{"formula": "ZrAu2", "sg": "P6/mmm", "xc": "DFT-r2SCAN", "orbital-resolved DOS at E_F for Zr 4d (eV⁻¹ per Zr atom)": 1.06, "orbital-resolved DOS at E_F for Au 5d (eV⁻¹ per Au atom)": 0.074}
{"formula": "CsZnSbTe3", "sg": "Cmcm", "xc": "r²SCAN+rVV10", "orbital-resolved DOS at E_F for Zn 3d (eV⁻¹ per Zn atom)": 0.001, "orbital-resolved DOS at E_F for Sb 5s (eV⁻¹ per Sb atom)": 0.020, "orbital-resolved DOS at E_F for Sb 5p (eV⁻¹ per Sb atom)": 0.060, "orbital-resolved DOS at E_F for Te 5s (eV⁻¹ per Te atom)": 0.002, "orbital-resolved DOS at E_F for Te 5p (eV⁻¹ per Te atom)": 0.029}
{"formula": "ordered Y3PTe1.5Se0.5", "sg": "#12", "xc": "r²SCAN+rVV10", "orbital-resolved DOS at E_F for Y 4d (eV⁻¹ per Y atom)": 0.53, "orbital-resolved DOS at E_F for P 3p (eV⁻¹ per P atom)": 0.059, "orbital-resolved DOS at E_F for Te 5s (eV⁻¹ per Te atom)": 0.005, "orbital-resolved DOS at E_F for Te 5p (eV⁻¹ per Te atom)": 0.072, "orbital-resolved DOS at E_F for Se 4p (eV⁻¹ per Se atom)": 0.036}
{"formula": "Ag3 Al2 Sr1", "sg": "#62", "xc": "DFT-r2SCAN", "orbital-resolved DOS at E_F for Sr 4d (eV⁻¹ per Sr atom)": 0.67, "orbital-resolved DOS at E_F for Ag 4d (eV⁻¹ per Ag atom)": 0.056, "orbital-resolved DOS at E_F for Al 3p (eV⁻¹ per Al atom)": 0.50}
{"formula": "Ca2 Te3 Y1", "sg": "#71", "xc": "r²SCAN+rVV10", "orbital-resolved DOS at E_F for Ca 3d (eV⁻¹ per Ca atom)": 0.30, "orbital-resolved DOS at E_F for Y 4d (eV⁻¹ per Y atom)": 1.17, "orbital-resolved DOS at E_F for Te 5s (eV⁻¹ per Te atom)": 0.002, "orbital-resolved DOS at E_F for Te 5p (eV⁻¹ per Te atom)": 0.051}
{"formula": "Mg3 Pt12 Sb1", "sg": "#123", "xc": "DFT-r2SCAN", "orbital-resolved DOS at E_F for Pt 5d (eV⁻¹ per Pt atom)": 0.80, "orbital-resolved DOS at E_F for Sb 5s (eV⁻¹ per Sb atom)": 0.026, "orbital-resolved DOS at E_F for Sb 5p (eV⁻¹ per Sb atom)": 0.15}
{"formula": "Ge4 La2 Rh1 Zn3", "sg": "#115", "xc": "DFT-r2SCAN", "orbital-resolved DOS at E_F for La 5d (eV⁻¹ per La atom)": 0.62, "orbital-resolved DOS at E_F for La 4f (eV⁻¹ per La atom)": 0.13, "orbital-resolved DOS at E_F for Rh 4d (eV⁻¹ per Rh atom)": 0.82, "orbital-resolved DOS at E_F for Zn 3d (eV⁻¹ per Zn atom)": 0.016, "orbital-resolved DOS at E_F for Ge 4s (eV⁻¹ per Ge atom)": 0.047, "orbital-resolved DOS at E_F for Ge 4p (eV⁻¹ per Ge atom)": 0.37}
{"formula": "Mg1 O12 Zr6", "sg": "#148", "xc": "DFT-r2SCAN", "orbital-resolved DOS at E_F for Zr 4d (eV⁻¹ per Zr atom)": 0.52, "orbital-resolved DOS at E_F for O 2p (eV⁻¹ per O atom)": 0.038}
{"formula": "Sc8InS4", "sg": "I4/m", "xc": "DFT-r2SCAN", "orbital-resolved DOS at E_F for Sc 3d (eV⁻¹ per Sc atom)": 0.52, "orbital-resolved DOS at E_F for In 5s (eV⁻¹ per In atom)": 0.013, "orbital-resolved DOS at E_F for In 5p (eV⁻¹ per In atom)": 0.13, "orbital-resolved DOS at E_F for S 3p (eV⁻¹ per S atom)": 0.032}
{"formula": "Hf1 Nb1 O6 Sr2", "sg": "#12", "xc": "DFT-r2SCAN", "orbital-resolved DOS at E_F for Sr 4d (eV⁻¹ per Sr atom)": 0.052, "orbital-resolved DOS at E_F for Hf 5d (eV⁻¹ per Hf atom)": 0.46, "orbital-resolved DOS at E_F for Nb 4d (eV⁻¹ per Nb atom)": 1.77, "orbital-resolved DOS at E_F for O 2p (eV⁻¹ per O atom)": 0.053}
{"formula": "Mg3 N1 Y3", "sg": "#227", "xc": "DFT-r2SCAN", "orbital-resolved DOS at E_F for Y 4d (eV⁻¹ per Y atom)": 0.78, "orbital-resolved DOS at E_F for N 2p (eV⁻¹ per N atom)": 0.023}
{"formula": "Ga2 In3 Sn2", "sg": "#12", "xc": "DFT-r2SCAN", "orbital-resolved DOS at E_F for In 5s (eV⁻¹ per In atom)": 0.12, "orbital-resolved DOS at E_F for In 5p (eV⁻¹ per In atom)": 0.28, "orbital-resolved DOS at E_F for Ga 4s (eV⁻¹ per Ga atom)": 0.080, "orbital-resolved DOS at E_F for Ga 4p (eV⁻¹ per Ga atom)": 0.23, "orbital-resolved DOS at E_F for Sn 5s (eV⁻¹ per Sn atom)": 0.062, "orbital-resolved DOS at E_F for Sn 5p (eV⁻¹ per Sn atom)": 0.39}
{"formula": "As2 Ir1 Ru1 Sr1", "sg": "#119", "xc": "DFT-r2SCAN", "orbital-resolved DOS at E_F for Sr 4d (eV⁻¹ per Sr atom)": 0.43, "orbital-resolved DOS at E_F for Ru 4d (eV⁻¹ per Ru atom)": 0.44, "orbital-resolved DOS at E_F for Ir 5d (eV⁻¹ per Ir atom)": 0.27, "orbital-resolved DOS at E_F for As 4s (eV⁻¹ per As atom)": 0.016, "orbital-resolved DOS at E_F for As 4p (eV⁻¹ per As atom)": 0.20}
{"formula": "Au1 La1 Si3", "sg": "#107", "xc": "DFT-r2SCAN", "orbital-resolved DOS at E_F for La 5d (eV⁻¹ per La atom)": 0.37, "orbital-resolved DOS at E_F for La 4f (eV⁻¹ per La atom)": 0.11, "orbital-resolved DOS at E_F for Au 5d (eV⁻¹ per Au atom)": 0.069, "orbital-resolved DOS at E_F for Si 3p (eV⁻¹ per Si atom)": 0.19}
{"formula": "Au4 In1 Pd4", "sg": "#139", "xc": "DFT-r2SCAN", "orbital-resolved DOS at E_F for Pd 4d (eV⁻¹ per Pd atom)": 0.33, "orbital-resolved DOS at E_F for Au 5d (eV⁻¹ per Au atom)": 0.11, "orbital-resolved DOS at E_F for In 5s (eV⁻¹ per In atom)": 0.17, "orbital-resolved DOS at E_F for In 5p (eV⁻¹ per In atom)": 0.29}
{"formula": "Co1 Ge1", "sg": "#191", "xc": "DFT-r2SCAN", "orbital-resolved DOS at E_F for Co 3d (eV⁻¹ per Co atom)": 0.43, "orbital-resolved DOS at E_F for Ge 4s (eV⁻¹ per Ge atom)": 0.021, "orbital-resolved DOS at E_F for Ge 4p (eV⁻¹ per Ge atom)": 0.18}